Compound; Case; Theory; Remark; Result
the reaction Al(CH3)3* → Al(CH3)2* + CH3* on Rh(211) precovered with 1.7 hfac per nm²; 1.78 nm² cell, hfac: hexafluoroacetylacetonate; harmonic transition-state theory on RPBE//rev-vdW-DF2; "the layer rearranges into a higher form than its reference, and a lower one may exist; an adsorbed state may be short-lived; it may split as it lands; the layer has a lower arrangement that the search missed; the search may have missed a lower arrangement of the layer; may be too fast, as any rise to the separated fragments isn't counted; the reactant is unbound in this method, so this means little"; "decadic logarithm of the forward rate coefficient in s⁻¹ at 200 °C 8.7; decadic logarithm of the forward rate coefficient in s⁻¹ at 300 °C 9.5; decadic logarithm of the forward rate coefficient in s⁻¹ at 400 °C 10.1"
Si3H8* dissociation to SiH3SiH2* and SiH3* on the Si-terminated CoSi2(111) surface at a precoverage of 9.0 Cl nm⁻²; 1.12 nm² cell; harmonic transition-state theory on RPBE//rev-vdW-DF2; "the surface itself rearranges; may include a further rebuilding of the surface; only an estimate, as no saddle converged; the reactant is unbound in this method, so this means little"; "decadic logarithm of the forward rate coefficient in s⁻¹ at 200 °C -31.1; decadic logarithm of the forward rate coefficient in s⁻¹ at 300 °C -24.0; decadic logarithm of the forward rate coefficient in s⁻¹ at 400 °C -18.9"
AlF2I(ads) → AlF2(ads) + I(ads) on Al-terminated NiAl(100); -; harmonic transition-state theory on RPBE//rev-vdW-DF2; -; "decadic logarithm of the forward rate coefficient in s⁻¹ at 200 °C 10.9; decadic logarithm of the forward rate coefficient in s⁻¹ at 300 °C 11.2; decadic logarithm of the forward rate coefficient in s⁻¹ at 400 °C 11.4; log10 of the reverse rate constant in s⁻¹ at 300 °C, per site at unit coverages 9.4; log10 γ at 300 °C, γ = reaction probability per gas-surface collision 0.0"
the reaction SiBrI2* → SiI2* + Br* on Si-terminated ZrSi2(021) (axes c < a < b); -; harmonic transition-state theory on r²SCAN+rVV10//rev-vdW-DF2; the same calculation in rev-vdW-DF2 missed its lab check on barriers; "decadic logarithm of the forward rate coefficient in s⁻¹ at 200 °C 5.9; decadic logarithm of the forward rate coefficient in s⁻¹ at 300 °C 7.1; decadic logarithm of the forward rate coefficient in s⁻¹ at 400 °C 8.0; log10 of the reverse rate constant in s⁻¹ at 300 °C, per site at unit coverages -0.6"
Si3H8* dissociation to SiH3SiH2SiH2* and H* on the Co/Si-terminated CoSi(100) surface at a preadsorbed Cl coverage of 8.5 nm⁻²; 1.17 nm² cell; harmonic transition-state theory on r²SCAN+rVV10//rev-vdW-DF2; "the same calculation in rev-vdW-DF2 missed its lab check on clean surfaces' barriers; the surface itself rearranges; it may split as it lands; the layer rearranges into a higher form than its reference, and a lower one may exist; the slab's lower magnetic state isn't used"; "decadic logarithm of the forward rate coefficient in s⁻¹ at 200 °C 2.4; decadic logarithm of the forward rate coefficient in s⁻¹ at 300 °C 4.0; decadic logarithm of the forward rate coefficient in s⁻¹ at 400 °C 5.1"
reaction Ru(CH2CHCH2)2(cod)* → Ru(CH2CHCH2)2* + cod* on Ru(0001) precovered with 7.5 CO per nm²; 1.59 nm² cell, cod: 1,5-cyclooctadiene; harmonic transition-state theory on r²SCAN+rVV10//rev-vdW-DF2; "the same calculation in rev-vdW-DF2 missed its lab check on clean surfaces' barriers; only an estimate, as no saddle converged; may be too fast, as any rise to the separated fragments isn't counted"; "decadic logarithm of the forward rate coefficient in s⁻¹ at 200 °C -10.3; decadic logarithm of the forward rate coefficient in s⁻¹ at 300 °C -6.0; decadic logarithm of the forward rate coefficient in s⁻¹ at 400 °C -3.0; log10(sr) at 300 °C, with sr the reactive sticking coefficient without blocking by the layer -5.2"
MoO2I2* → MoOI2* + O* on Mo(321) precovered with 5.4 Al/nm²; 1.11 nm² cell; harmonic transition-state theory on optB88-vdW//rev-vdW-DF2; "the same calculation in rev-vdW-DF2 missed its lab check on clean surfaces' barriers; it may split as it lands; may be too fast, as any rise to the separated fragments isn't counted"; "decadic logarithm of the forward rate coefficient in s⁻¹ at 200 °C 9.8; decadic logarithm of the forward rate coefficient in s⁻¹ at 300 °C 10.3; decadic logarithm of the forward rate coefficient in s⁻¹ at 400 °C 10.7"
reaction H2* + F* → HF* + H* on Al-terminated D023-ZrAl3(110); -; harmonic transition-state theory on RPBE//rev-vdW-DF2; no saddle was found on the path; "log10 of the forward rate constant in site⁻¹ s⁻¹ at 200 °C and unit coverages -5.5; log10 of the forward rate constant in site⁻¹ s⁻¹ at 300 °C and unit coverages -2.6; log10 of the forward rate constant in site⁻¹ s⁻¹ at 400 °C and unit coverages -0.5; log10 of the reverse rate constant in s⁻¹ at 300 °C, per site at unit coverages 11.7"
elementary step N2H4* → NH2NH* + H* on PF3-covered Ir(111) with 2.9 preadsorbed PF3 per nm²; 1.03 nm² cell; harmonic transition-state theory on r²SCAN+rVV10//rev-vdW-DF2; the same calculation in rev-vdW-DF2 missed its lab check on clean surfaces' barriers; "decadic logarithm of the forward rate coefficient in s⁻¹ at 200 °C 5.8; decadic logarithm of the forward rate coefficient in s⁻¹ at 300 °C 7.0; decadic logarithm of the forward rate coefficient in s⁻¹ at 400 °C 7.9; log10 of the reverse rate constant in s⁻¹ at 300 °C, per site at unit coverages 3.7"
CH2N* dissociation to HCN* + H* over N-precovered (8.2 nm⁻²), Al-terminated θ-CuAl2(001); 1.46 nm² cell; harmonic transition-state theory on optB88-vdW//rev-vdW-DF2; "the same calculation in rev-vdW-DF2 missed its lab check on clean surfaces' barriers; the surface itself rearranges; the layer rearranges into a higher form than its reference, and a lower one may exist; the layer has a lower arrangement that the search missed; the search may have missed a lower arrangement of the layer; may include a further rebuilding of the surface"; "decadic logarithm of the forward rate coefficient in s⁻¹ at 200 °C 2.3; decadic logarithm of the forward rate coefficient in s⁻¹ at 300 °C 4.2; decadic logarithm of the forward rate coefficient in s⁻¹ at 400 °C 5.5"
the reaction Al(CH3CH(CH2)CH3)(Me-amd)* → Al(Me-amd)* + CH3CH(CH2)CH3* on Al/Ru-terminated RuAl(110); Me-amd: N,N'-dimethylacetamidinate; harmonic transition-state theory on optB88-vdW//rev-vdW-DF2; the same calculation in rev-vdW-DF2 missed its lab check on barriers; "decadic logarithm of the forward rate coefficient in s⁻¹ at 200 °C 9.1; decadic logarithm of the forward rate coefficient in s⁻¹ at 300 °C 9.9; decadic logarithm of the forward rate coefficient in s⁻¹ at 400 °C 10.4; log10 of the reverse rate constant in s⁻¹ at 300 °C, per site at unit coverages 9.8"
CH3N(C)CHCHO(ads) → CH3N(C)CHCO(ads) + H(ads) on the Co(0001) surface; -; harmonic transition-state theory on RPBE//rev-vdW-DF2; -; "decadic logarithm of the forward rate coefficient in s⁻¹ at 200 °C 4.2; decadic logarithm of the forward rate coefficient in s⁻¹ at 300 °C 5.6; decadic logarithm of the forward rate coefficient in s⁻¹ at 400 °C 6.6; log10 of the reverse rate constant in s⁻¹ at 300 °C, per site at unit coverages 3.9"
the reaction AlHCl2* → AlHCl* + Cl* on Al/Cu-terminated η2-CuAl(001) (axes b < c < a); -; harmonic transition-state theory on optB88-vdW//rev-vdW-DF2; the same calculation in rev-vdW-DF2 missed its lab check on barriers; "decadic logarithm of the forward rate coefficient in s⁻¹ at 200 °C 9.3; decadic logarithm of the forward rate coefficient in s⁻¹ at 300 °C 10.0; decadic logarithm of the forward rate coefficient in s⁻¹ at 400 °C 10.5; log10 of the reverse rate constant in s⁻¹ at 300 °C, per site at unit coverages 9.5; log10 γ at 300 °C, γ = reaction probability per gas-surface collision 0.0"
the reaction SiH3CH3* → CH3* + SiH3* on Si-terminated MnP-type RhSi(011) (axes b < a < c) precovered with 4.4 CH2CHCH2 per nm²; 1.58 nm² cell; harmonic transition-state theory on RPBE//rev-vdW-DF2; "the barrier may be too high, as the path starts above the reactants' lowest state; the layer rearranges into a higher form than its reference, and a lower one may exist; the reactant is unbound in this method, so this means little"; "decadic logarithm of the forward rate coefficient in s⁻¹ at 200 °C -51.4; decadic logarithm of the forward rate coefficient in s⁻¹ at 300 °C -40.5; decadic logarithm of the forward rate coefficient in s⁻¹ at 400 °C -32.9"
C2H4* → CH2CH* + H* on Si-terminated HfSi(210) (b < c < a); -; harmonic transition-state theory on r²SCAN+rVV10//rev-vdW-DF2; the same calculation in rev-vdW-DF2 missed its lab check on barriers; "decadic logarithm of the forward rate coefficient in s⁻¹ at 200 °C 5.5; decadic logarithm of the forward rate coefficient in s⁻¹ at 300 °C 6.6; decadic logarithm of the forward rate coefficient in s⁻¹ at 400 °C 7.4; log10 of the reverse rate constant in s⁻¹ at 300 °C, per site at unit coverages 5.1; log10 γ at 300 °C, γ = reaction probability per gas-surface collision -1.5"
reaction Ni(CH2CHCH2)(Cp)* → Ni(cyclo[CCHCHCHCH])(CH2CHCH2)* + H* on Ni/Si-terminated NiSi(111) precovered with 4.3 I per nm²; 1.16 nm² cell; harmonic transition-state theory on r²SCAN+rVV10//rev-vdW-DF2; "the same calculation in rev-vdW-DF2 missed its lab check on clean surfaces' barriers; the layer rearranges into a higher form than its reference, and a lower one may exist; the barrier may be too high, as the path starts above the reactants' lowest state; may be too fast, as any rise to the separated fragments isn't counted"; "decadic logarithm of the forward rate coefficient in s⁻¹ at 200 °C 5.2; decadic logarithm of the forward rate coefficient in s⁻¹ at 300 °C 6.7; decadic logarithm of the forward rate coefficient in s⁻¹ at 400 °C 7.8"
Al(CH3CH(CH2)CH3)(EtCp)(ads) → Al(CH3CH(CH2)CH3)(ads) + EtCp(ads) on IrAl(110) (mixed Al/Ir termination); -; harmonic transition-state theory on rev-vdW-DF2; "this method missed its lab check on barriers; an adsorbate's ring lies on the surface, and has nearly left its metal"; "decadic logarithm of the forward rate coefficient in s⁻¹ at 200 °C 10.4; decadic logarithm of the forward rate coefficient in s⁻¹ at 300 °C 11.0; decadic logarithm of the forward rate coefficient in s⁻¹ at 400 °C 11.3"
the reaction Al(CH3CH(CH2)CH3)* + H* → Al* + CH3CH(CH3)CH3* on Al-terminated Ni2Al3(10-11); -; harmonic transition-state theory on RPBE//rev-vdW-DF2; -; "log10 of the forward rate constant in site⁻¹ s⁻¹ at 200 °C and unit coverages -6.7; log10 of the forward rate constant in site⁻¹ s⁻¹ at 300 °C and unit coverages -3.2; log10 of the forward rate constant in site⁻¹ s⁻¹ at 400 °C and unit coverages -0.8; log10 of the reverse rate constant in s⁻¹ at 300 °C, per site at unit coverages -2.5"
SiClI(ads) → SiCl(ads) + I(ads) on Si-terminated Mo5Si3(110); -; harmonic transition-state theory on rev-vdW-DF2; this method missed its lab check on barriers; "decadic logarithm of the forward rate coefficient in s⁻¹ at 200 °C 9.4; decadic logarithm of the forward rate coefficient in s⁻¹ at 300 °C 9.9; decadic logarithm of the forward rate coefficient in s⁻¹ at 400 °C 10.3; log10 of the reverse rate constant in s⁻¹ at 300 °C, per site at unit coverages 4.4"
reaction SiHCl3* → SiHCl2* + Cl* on Si-terminated PtSi(011) (axes b < a < c) precovered with 6.3 Cl per nm²; 1.58 nm² cell; harmonic transition-state theory on RPBE//rev-vdW-DF2; "the barrier may be too high, as the path starts above the reactants' lowest state; the surface itself rearranges; the reactant is unbound in this method, so this means little"; "decadic logarithm of the forward rate coefficient in s⁻¹ at 200 °C -23.9; decadic logarithm of the forward rate coefficient in s⁻¹ at 300 °C -17.7; decadic logarithm of the forward rate coefficient in s⁻¹ at 400 °C -13.3"
Ta(CH3O)4N* + CH3OH* formation from Ta(CH3OH)(CH3O)4N* on the (10-11) plane of ε-TaN with a terminating N layer; -; harmonic transition-state theory on rev-vdW-DF2; "this method missed its lab check on barriers; the barrier may be far too high, as the path may not begin at the reactant's lowest pose"; "decadic logarithm of the forward rate coefficient in s⁻¹ at 200 °C 10.2; decadic logarithm of the forward rate coefficient in s⁻¹ at 300 °C 10.9; decadic logarithm of the forward rate coefficient in s⁻¹ at 400 °C 11.4; log10 of the reverse rate constant in s⁻¹ at 300 °C, per site at unit coverages -0.3"
bond-breaking step SiCl3OH* → SiCl3* + OH* on the Mo/Si-terminated (110) slab of tetragonal MoSi2; -; harmonic transition-state theory on optB88-vdW//rev-vdW-DF2; the same calculation in rev-vdW-DF2 missed its lab check on barriers; "decadic logarithm of the forward rate coefficient in s⁻¹ at 200 °C 2.6; decadic logarithm of the forward rate coefficient in s⁻¹ at 300 °C 4.3; decadic logarithm of the forward rate coefficient in s⁻¹ at 400 °C 5.5; log10 of the reverse rate constant in s⁻¹ at 300 °C, per site at unit coverages 6.8; log10 γ at 300 °C, γ = reaction probability per gas-surface collision 0.0"
the reaction Hf(NH3)Cp2Cl* → HfCp2Cl* + NH3* on Hf/N-terminated HfN(100); -; harmonic transition-state theory on rev-vdW-DF2; this method missed its lab check on barriers; "decadic logarithm of the forward rate coefficient in s⁻¹ at 200 °C 7.7; decadic logarithm of the forward rate coefficient in s⁻¹ at 300 °C 8.7; decadic logarithm of the forward rate coefficient in s⁻¹ at 400 °C 9.4; log10 of the reverse rate constant in s⁻¹ at 300 °C, per site at unit coverages -5.5"
the reaction SiH4* → SiH3* + H* on Ru/Si-terminated CsCl-type RuSi(110) precovered with 3.1 PF3 per nm²; 0.97 nm² cell; harmonic transition-state theory on optB88-vdW//rev-vdW-DF2; the same calculation in rev-vdW-DF2 missed its lab check on clean surfaces' barriers; "decadic logarithm of the forward rate coefficient in s⁻¹ at 200 °C 10.5; decadic logarithm of the forward rate coefficient in s⁻¹ at 300 °C 11.0; decadic logarithm of the forward rate coefficient in s⁻¹ at 400 °C 11.3; log10 of the reverse rate constant in s⁻¹ at 300 °C, per site at unit coverages 9.1; log10(sr) at 300 °C, with sr the reactive sticking coefficient without blocking by the layer 0.0"